First-principles data

ordered Hf0.5Zr0.5S2 [#12], temp. 300 K
functional: r2SCAN+rVV10
phonon frequency below which 50% of the heat is carried: 38 1/cm
phonon frequency below which 90% of the heat is carried: 123 1/cm

anti-Ruddlesden–Popper Ca4As2O, electrons
functional: r2SCAN+SOC
thermopower S with 1e+18 carriers/cm³ at 300 K: -366 μV/K
thermopower S with 1e+19 carriers/cm³ at 300 K: -180 μV/K
thermopower S with 1e+20 carriers/cm³ at 300 K: -55 μV/K

GeRuS [Pmn21], at 600 K
functional: DFT-r2SCAN
κ_lat (a axis): 12 W/mK
lattice thermal conductivity along the b axis: 8.8 W/mK
c-axis lattice thermal conductivity: 8.3 W/mK

TlErSe2 [#166], holes
functional: r2SCAN+SOC
peak relaxation-time-normalized power factor at 300 K: 2.4 ×10¹⁰ W/(m K² s)
peak relaxation-time-normalized power factor at 600 K: 6.7 ×10¹⁰ W/(m K² s)
peak relaxation-time-normalized power factor at 900 K: 12 ×10¹⁰ W/(m K² s)

alpha-Ce(SO4)2·4H2O, holes
functional: HSE06+SOC
remark: The holes are so heavy that they may hop rather than move in bands, which the calculation assumes
thermopower S with 1e+18 carriers/cm³ at 600 K: 827 μV/K
thermopower S with 1e+19 carriers/cm³ at 600 K: 629 μV/K
thermopower S with 1e+20 carriers/cm³ at 600 K: 430 μV/K
thermopower S with 1e+21 carriers/cm³ at 600 K: 232 μV/K

Sc2AsS [R-3m]
functional: DFT-r2SCAN
Eliashberg coupling constant λ: 0.32
partial λ of the lowest three phonon branches relative to λ_tot: 21 %
SC transition temperature (Tc): 0.00 K
superconducting critical temperature T_c (anisotropic calculation): 0.00 K
electronic specific heat coefficient γ including electron-phonon enhancement: 4.6 mJ/(K² mol of formula units)
total DOS at the Fermi level (both spins): 0.37 per eV per atom

zirconium disulfide (ZrS2) [#186]
functional: r2SCAN and r2SCAN+rVV10
n (E ⊥ c): 3.070
index of refraction for c-polarized light: 2.178
observed: ZrS2 (P-3m1): refractive index 3.14 (in the basal plane), refractive index 1.74 (along c)

Ba3TeSe2 [P-3m1], at 300 K
functional: r2SCAN+rVV10
lattice component of thermal conductivity (κ_l): 5.4 W/mK
lattice thermal conductivity κ_pure of isotopically pure material: 5.5 W/mK
phonon thermal conductivity κ_ph in grains of size 100 nm: 3.8 W/mK
phonon thermal diffusivity D_ph: 5.1 mm²/s
volumetric heat capacity at constant volume: 1.06 MJ/(m³ K)
anharmonic phonon linewidth as a percentage of phonon frequency (weighted by heat capacity): 0.97